Simulation summary

| Formula | Space group | Case | measured | Functional | Remark | Ionisation energy [eV] |
|---|---|---|---|---|---|---|
| CrPSe4 | C2/m | 2D form, 1 layer thick | - | rev-vdW-DF2 | - | 5.38 |
| AgAuIn2O4 | P-6m2 | (11-20) surface, 8.2 Å film | - | DFT-r2SCAN | - | 4.53 |
| w-boron nitride | - | (11-20) face, thickness t = 3.8 Å | - | HSE06@PBE | - | 7.08 |
| CsCl-type cesium hydride | - | (110) face, thickness t = 5.4 Å | - | DFT-HSE06 | - | 3.44 |
| tin diselenide | - | 2D form | - | DFT-PBE | - | 6.05 |
| molybdenum disulfide | - | 2D form | - | DFT-r2SCAN | - | 6.09 |
| magnesium titanate | - | arsenic-on-oxygen substitution in a sheet, substituted fraction x = 1/18 | - | DFT-HSE06 | doubtful | 4.70 |
| AlGaPSb | P3m1 | (11-20) face, thickness t = 8.2 Å | - | DFT-HSE06 | - | 5.44 |
| Ge2STe | Cm | (010) surface, 12.1 Å film | - | DFT-PBE | - | 4.99 |
| half-Heusler GePtTi | F-43m | (110) face, thickness t = 10.5 Å | - | DFT-HSE06 | - | 4.47 |
| NbNiO4 | P2/c | (001) face, thickness t = 7.5 Å | - | optB88-vdW | - | 6.96 |
| Pt3S2Se4 | - | 2D form | - | DFT-r2SCAN | - | 6.18 |
| chromium tribromide | - | 2D form | - | DFT-PBEsol | - | 6.11 |
| t-hafnium oxide | - | (100) face, thickness t = 3.6 Å | - | DFT-PBEsol | - | 6.10 |
| AsCdPSn | R3m | (11-20) face, thickness t = 8.5 Å | - | optB88-vdW | - | 5.04 |
| 3C-silicon carbide | F-43m | (110) face, H-terminated 12.3 Å slab | - | DFT-PBE | - | 5.08 |
| wurtzite cadmium telluride | - | (11-20) face, thickness t = 4.7 Å | CdTe (F-43m): ionisation energy 5.78 eV | PBE+D3(BJ) | - | 5.51 |
| ferroelectric sodium nitrite | - | (110) face, thickness t = 9.1 Å | - | HSE06@PBE | - | 7.00 |
| KTlBr2 | P-3m1 | (11-20) surface, 4.5 Å film | - | DFT-PBE | - | 5.43 |
| Hf2ZrSeS5 | - | sheet | - | DFT-PBEsol | - | 6.16 |
| HZO | I4_1/a | (110) face, thickness t = 7.1 Å | - | DFT (LDA) | - | 6.08 |
| InGaMgO4 | R3m | (11-20) surface, 6.7 Å film | - | DFT-r2SCAN | - | 6.28 |
| STeW | R3m | 2D form, 2L | - | DFT-PBE | doubtful | 5.70 |
| As4S5Se | - | 2D form | - | DFT-PBEsol | - | 5.62 |